{"formula": "the aqueous cleavage of the Si-O bond of Si(OH)2F-OSiH3 (a cluster model of SiO2) by HF", "case": "no further explicit waters, etchant at 1 mol/L, associative path", "xc": "r²SCAN-D4/SMD//B3LYP-D4", "remark": "this method missed its lab check", "G_rel of the reactant complex (RC) at 25 °C, with the infinitely separated reactants set to zero [kJ mol⁻¹]": 7.3, "ΔG‡(TS1) vs. separated reactants (Si–F formation + H transfer, 25 °C) [kJ mol⁻¹]": 82.9, "ΔG(INT1, adduct) at 25 °C relative to separated reactants [kJ mol⁻¹]": -1.6, "Gibbs energy ΔG of transition state 2 (transfer of hydrogen) relative to the infinitely separated reactants at 25 °C [kJ mol⁻¹]": 83.1, "Gibbs free energy change from the separated reactants to the second intermediate, an adduct, at 25 °C [kJ mol⁻¹]": 20.1, "Gibbs free energy of the product complex relative to the separated reactants at 25 °C [kJ mol⁻¹]": -7.0}
{"formula": "Al(N(CH3)2)Br adsorbed on Al-terminated γ-TiAl(110)", "xc": "rev-vdW-DF2", "shortest Al–Ti bond length between adsorbate and surface [Å]": 2.61, "d_min(Al_ads-Al_surf) [Å]": 2.73, "shortest N–Al bond length between adsorbate and surface [Å]": 2.03, "intra-adsorbate Al–Br bond length [Å]": 2.35, "intra-adsorbate Al–N bond length [Å]": 1.97, "intra-adsorbate C–N bond length [Å]": 1.48}
{"formula": "wurtzite-type GaN with boron substituted on 16.7% of the cation sites", "case": "(0001) film at +3% biaxial strain, one quasi-random Ga40B8N48 cell, uniform polarization reversal through the layered hexagonal structure", "xc": "r²SCAN+rVV10", "V/N_cation at the transition state [Å3]": 21.78, "c/a at the transition state": 1.591, "calculated bandgap energy (at the transition state) [eV]": 1.71}
{"formula": "gas-phase dissociative electron attachment e⁻ + Ge(O)Me2 → Ge(O)Me + CH3⁻", "xc": "ωB97M-V//ωB97X-D3(BJ)", "remark": "not checked against measurements", "thermochemical threshold at 0 K [eV]": 2.81}